PBE gives Zr8C7N [Fm-3m] a ρ_calc of 6.631 g/cm^3, a mean NN distance of 2.347 Å, an a of 9.395 Å, a mean nearest-neighbour (NN) distance of nitrogen for a coordination number of 6 of 2.352 Å and a mean nearest-neighbour (NN) distance of carbon for a coordination number of 6 of 2.348 Å.

WC predicts that Li4HfZrO6 [C2] (remark: doubtful: it includes the strain energy of another functional's geometry) has an enthalpy of mixing ΔH_mix from the C2/c end members Li2ZrO3 and Li2HfO3 of 0.014 meV/atom.